- N2 O1 Ti6 (space group #162), neutral vacant N site (Vac_N), 27-atom cell: DFT-PBEsol DOS near EF (about ±0.4 eV) 0.752 states/eV per atom
- Al1 Nb6 W1 (space group #200), Ga incorporated on the Al sublattice (Ga_Al), 1 in 4: DFT-r2SCAN DOS near EF (about ±0.4 eV) 0.789 states/eV per atom
- Fe3 Ir1 Si4 (space group #146), neutral vacant Si site (Vac_Si) (next to 5 Fe, 2 Ir and 6 Si), 32-atom cell: optB88-vdW DOS near EF (about ±0.4 eV) 0.742 states/eV per atom, spin polarisation near the Fermi level 0.34 %, net μ_spin per cell 4.746 μB, highest spin moment of any atom 1.464 μB
- Bi2 Ge1 Zr6 (space group #189): DFT-PBEsol DOS near EF (about ±0.2 eV) 0.511 states/eV per atom, shear modulus (VRH average) 54.33 GPa, VRH-averaged elastic modulus E 141.0 GPa, c11 188.9 GPa, c12 93.50 GPa, c13 77.15 GPa